Computed values

cubic AlLaO3 (Pm-3m) by DSH → reflectance at 589 nm 10.87 %, refractive index at 589 nm 1.983, Im(ñ) at 589 nm 0.000 [observed: AlLaO3 (phase not stated): refractive index 4.98 (at 299792 nm, at 1 THz)]
Mg3Pt (Pm-3m) by TM → reflectance at 589 nm 83.44 %, refractive index at 589 nm 0.809, refractive index at 193 nm 0.787, Im(ñ) at 193 nm 1.464
VZn2S4 (I-4) by optPBE-vdW → reflectance at 589 nm 26.85 %, refractive index at 589 nm 3.095, Im(ñ) at 589 nm 0.395, refractive index at 193 nm 2.113, Im(ñ) at 193 nm 1.117
Nb3Ti3Si2 (P21/m), (2+2) SL by DFT (r2SCAN) → reflectance at 589 nm 56.84 %, refractive index at 589 nm 3.590, Im(ñ) at 589 nm 3.494, refractive index at 193 nm 1.592, Im(ñ) at 193 nm 2.334
NaKPo (P4/nmm) by hybrid DFT (HSE06) (remark: doubtful: the k-mesh, or the interpolation on it, may be too coarse) → reflectance at 589 nm 18.70 %, refractive index at 589 nm 2.517, Im(ñ) at 589 nm 0.114
ZrPdPtSiGe (C222), 1 + 1 superlattice by DFT (PBEsol) → reflectance at 589 nm 51.09 %, refractive index at 589 nm 2.972, Im(ñ) at 589 nm 2.921, refractive index at 193 nm 1.866, Im(ñ) at 193 nm 2.018
GaInZn2P2O2 (Pm), (1+1) SL by BEEF-vdW → reflectance at 589 nm 27.09 %, refractive index at 589 nm 3.022, Im(ñ) at 589 nm 0.635, refractive index at 193 nm 1.718, Im(ñ) at 193 nm 2.096
MnCoGe (Pnma) by DFT-LDA → reflectance at 589 nm 51.12 %, refractive index at 589 nm 2.937, Im(ñ) at 589 nm 2.921, refractive index at 193 nm 1.768, Im(ñ) at 193 nm 2.144